Calculated properties

| compound | theory | remark | adsorption energy from the free atom (negative if bound) [eV] |
|---|---|---|---|
| lone Pt adatom on TiN(111) with O filling all the sites that the next N layer would occupy | RPBE | the same calculation in r2SCAN+rVV10 missed its lab check on metal adatoms; the adatom is metastable, as it's lower once it enters or rearranges the surface; an idealized termination | -0.926 |
| a single Cu adatom on Cu(100) with a quarter monolayer of O | RPBE | the same calculation in r2SCAN+rVV10 missed its lab check on metal adatoms; the added element's arrangement is assumed | -2.216 |